DFT results

r²SCAN gives CuCs4Br3 in Cmmm a modulus of rigidity (Hill average) of 4.82 GPa, an isotropic Young's modulus in the Voigt–Reuss–Hill (VRH) scheme of 12.50 GPa, a Poisson's ratio from the Hill-averaged bulk and shear moduli of 0.297, a longitudinal wave speed cL in a polycrystal of 2.181 km/s, a polycrystalline transverse sound velocity of 1.171 km/s and a θD from elastic constants of 106.2 K.

HSE06 gives Mg2GeO4 in P-3m1 a modulus of rigidity (Hill average) of 65.25 GPa, an isotropic Young's modulus in the Voigt–Reuss–Hill (VRH) scheme of 165.2 GPa, a c11 of 176.0 GPa, a c12 of 77.06 GPa, a c13 of 61.00 GPa and a c33 of 341.7 GPa. Measurements on Mg2GeO4 (spinel, Fd-3m) find a shear modulus of 110 GPa (single crystal, 298 K).

r²SCAN predicts that Na6CrFeSi2C2O14 in Pm (remark: not the ground state) has a modulus of rigidity (Hill average) of 29.34 GPa, an isotropic Young's modulus in the Voigt–Reuss–Hill (VRH) scheme of 78.43 GPa, a largest atomic spin magnetic moment of 4.011 Bohr magnetons, an enthalpy of mixing ΔH_mix from the P21/m end members Na3CrSiCO7 and Na3FeSiCO7 of 0.741 meV atom⁻¹, a Poisson's ratio from the Hill-averaged bulk and shear moduli of 0.336 and a longitudinal wave speed cL in a polycrystal of 6.234 km/s.

MACE-MPA-0 (machine-learned potential) predicts that Ag3AsO4 in R3c has a modulus of rigidity (Hill average) of 11.34 GPa, an isotropic Young's modulus in the Voigt–Reuss–Hill (VRH) scheme of 31.85 GPa, a c11 of 66.10 GPa, a c12 of 44.98 GPa, a c13 of 51.20 GPa and a c33 of 77.97 GPa.

PET-MAD-S 1.6 (machine-learned potential) predicts that MgHg4SeTe4 in Imm2 has a modulus of rigidity (Hill average) of 12.58 GPa, an isotropic Young's modulus in the Voigt–Reuss–Hill (VRH) scheme of 34.15 GPa, a Poisson's ratio from the Hill-averaged bulk and shear moduli of 0.357, a longitudinal wave speed cL in a polycrystal of 2.853 km/s, a polycrystalline transverse sound velocity of 1.344 km/s and a θD from elastic constants of 139.3 K.

MACE-MPA-0 (machine-learned potential) predicts that Mg4As3P5 in P1 has a modulus of rigidity (Hill average) of 16.22 GPa, an isotropic Young's modulus in the Voigt–Reuss–Hill (VRH) scheme of 44.32 GPa, a highest Γ-point phonon frequency of the simulation cell of 369.8 cm-1, an enthalpy of mixing ΔH_mix from the Pna21 end members MgP2 and MgAs2 of 27.07 meV atom⁻¹, a Poisson's ratio from the Hill-averaged bulk and shear moduli of 0.366 and a longitudinal wave speed cL in a polycrystal of 5.363 km/s.

PET-OMat-S (machine-learned potential) predicts that Mg5CdGa2 in Amm2 has a modulus of rigidity (Hill average) of 15.54 GPa, an isotropic Young's modulus in the Voigt–Reuss–Hill (VRH) scheme of 41.58 GPa, a highest Γ-point phonon frequency of the simulation cell of 260.6 cm-1, a Poisson's ratio from the Hill-averaged bulk and shear moduli of 0.338, a longitudinal wave speed cL in a polycrystal of 4.141 km/s and a polycrystalline transverse sound velocity of 2.049 km/s.

SevenNet-l3i5 (machine-learned potential) gives PtNi3Pd8 in P1 a modulus of rigidity (Hill average) of 40.64 GPa, an isotropic Young's modulus in the Voigt–Reuss–Hill (VRH) scheme of 112.5 GPa, a highest Γ-point phonon frequency of the simulation cell of 211.2 cm-1, a Poisson's ratio from the Hill-averaged bulk and shear moduli of 0.384, a longitudinal wave speed cL in a polycrystal of 4.303 km/s and a polycrystalline transverse sound velocity of 1.866 km/s.

PBEsol predicts that HgBa2O2Br2 in C2/m has a modulus of rigidity (Hill average) of 15.54 GPa, an isotropic Young's modulus in the Voigt–Reuss–Hill (VRH) scheme of 41.08 GPa, a Poisson's ratio from the Hill-averaged bulk and shear moduli of 0.322, a longitudinal wave speed cL in a polycrystal of 3.090 km/s and a polycrystalline transverse sound velocity of 1.585 km/s.

HSE06 predicts that CuCo2Sn2 in Pmma (remark: doubtful) has a modulus of rigidity (Hill average) of 55.56 GPa, an isotropic Young's modulus in the Voigt–Reuss–Hill (VRH) scheme of 143.0 GPa and a Poisson's ratio from the Hill-averaged bulk and shear moduli of 0.287.

PET-OMAD-S (machine-learned potential) predicts that Sr2CaAu in Pnma has a modulus of rigidity (Hill average) of 10.52 GPa, an isotropic Young's modulus in the Voigt–Reuss–Hill (VRH) scheme of 27.15 GPa, a Poisson's ratio from the Hill-averaged bulk and shear moduli of 0.290, a longitudinal wave speed cL in a polycrystal of 2.753 km/s, a polycrystalline transverse sound velocity of 1.497 km/s and a θD from elastic constants of 149.9 K.

PBEsol gives Ga2In3As2Sb3 in R3m a modulus of rigidity (Hill average) of 25.16 GPa, an isotropic Young's modulus in the Voigt–Reuss–Hill (VRH) scheme of 64.72 GPa, a c11 of 87.29 GPa, a c12 of 34.46 GPa, a c13 of 28.70 GPa and a c33 of 96.08 GPa.